{"compound": "antipolar orthorhombic (Pbca) HfO2 with Ti on 12.5% of the cation sites", "system": "clamped to the polar phase's (001) plane at -2% biaxial strain, in its own lowest orientation, one quasi-random Hf28Ti4O64 cell", "method": "r²SCAN+rVV10", "mean Bader charge of Ti [e]": 2.36, "mean Bader charge of Hf [e]": 2.73, "mean Bader charge of O [e]": -1.34}